We ran r2SCAN on Cu2In3Sb2 (C2/m) and found that its average nearest-neighbor distance at the 10-coordinate Sb site is 3.218 angstrom.